DFT results

crystal  symmetry  case  method  result
magnesium cyanamide  R-3m  +0.75% [11-20]/[1-100] shear strain  r²SCAN  mean distance to the nearest neighbour 1.466 Å; shortest distance from C to its first shell of neighbours 1.223 Å; longest distance from C to its first shell of neighbours 1.223 Å
lutetium monoxide  P6_3/mmc  same cell size and shape as ScO  r²SCAN  mean distance to the nearest neighbour 2.229 Å; mean distance from the Lu site to its 6 nearest neighbours 2.229 Å
HfTi3CN3  Pm-3m  same cell size and shape as HfZr3CN3  PBEsol  mean distance to the nearest neighbour 2.284 Å; mean distance from the Ti site to its 6 nearest neighbours 2.284 Å
Ru2Ga3  I4/mmm  same cell size and shape as Ru2Al3  r²SCAN  mean distance to the nearest neighbour 2.558 Å; mean distance from the Ga site to its 14 nearest neighbours 2.775 Å
GaAlN2  P3m1  on the lattice of InAlN2  PBEsol  mean distance to the nearest neighbour 2.016 Å; mean distance from the Ga site to its 4 nearest neighbours 2.050 Å
CsK2BiF6  R3  same cell size and shape as CsRb2BiF6  HSE06  mean distance to the nearest neighbour 2.441 Å; mean distance from the K site to its 6 nearest neighbours 2.774 Å
MgGaTlSe2Te2  C2  +1.5% [001]/[010] shear strain  HSE06  mean distance to the nearest neighbour 2.557 Å; shortest distance from Ga to its first shell of neighbours 2.435 Å; longest distance from Ga to its first shell of neighbours 2.636 Å
Nb2V3Fe  R-3m  under biaxial strain of +3% in the (0001) plane, other dimensions fixed  r²SCAN  mean distance to the nearest neighbour 2.620 Å; shortest distance from Fe to its first shell of neighbours 2.485 Å; longest distance from Fe to its first shell of neighbours 2.485 Å